{"compound": "Pb₃Sn₃Se₂Te₄", "space_group": "#8", "system": "neutral V_Pb (site 1 of 3), 36-atom cell, from the pure elements", "method": "r²SCAN", "remark": "doubtful", "defect formation energy [eV]": 1.2}